Simulation summary

## YbCmTe3 [Cmcm]
r²SCAN+rVV10 results
worst-axis resistivity scaling figure of merit ρ0 × λ: 69.7 ×10⁻¹⁶ Ω m²
transport spin polarisation: -26 %

## Cu5Sc2Zn12 [R-3m]
r2SCAN results
Sc 3d partial density of states at the Fermi level per eV per Sc atom: 1.34
Cu 3d partial density of states at the Fermi level per eV per Cu atom: 0.093
Zn 3d partial density of states at the Fermi level per eV per Zn atom: 0.010